Computed values

At the r2SCAN level, LaAgAl (Imm2) shows an interband ε2 (0.5 eV) of 47, an interband ε2 (0.75 eV) of 50, an interband ε2 (1 eV) of 35, an interband ε2 (1.25 eV) of 32, an interband ε2 (1.5 eV) of 26 and an interband ε2 (2 eV) of 20.